DFT results

When S substituting for Cl in CaCl2 (calcium chloride) [R-3m] (1 in 32) is calculated with PBE+D3(BJ), the net μ_spin per cell is 1 Bohr magnetons and the largest local spin magnetic moment μ_spin is 0.623 Bohr magnetons.

When AuCuY2 [Fm-3m] is calculated with CHGNet 0.3.0 (machine-learned potential), the E_mix (ref. YCu and YAu, both Pm-3m) is -7.053 meV per atom.

When an ordered Mg0.2Cd0.8Se(100) slab [I-4m2] (4.3 Å film) is calculated with PBE+D3(BJ), the electron affinity is 3.41 eV.

When a (110) film of Na2HgO2 (about 7 Å thick, with Pb for the outermost Hg) is calculated with PBE, the mean nearest-neighbour (NN) spacing is 2.206 Å, the out-of-plane distance between the outermost atoms is 7.265 Å and the substituent–host nearest-neighbor distance in the film is 2.141 Å.